Formula & Symmetry & Method & Volume [Å3/atom] \\
\hline
Ag$_6$CuF$_{12}$ & R$\bar{3}$, #148 & DFT (r2SCAN) & 14.2 \\